Calculated properties

| Crystal | Space group | Case | Functional | Remark | ¹³⁹La isotropic hyperfine coupling constant [MHz] | Anisotropic HF constant b of ¹³⁹La (defined by A∥ = a + 2b) [MHz] |
|---|---|---|---|---|---|---|
| hexagonal La2O3 | P-3m1 | Ge on La's site next to a vacancy of La, charge -1, spin 1/2, about C1 symmetry, nucleus: La with 7 O at 2.35 to 2.69 Å, 2.69 Å from the atom with the most spin | HSE | this charge is never the stable one; the isotropic part lacks core polarization | -12.8 | -1.44 |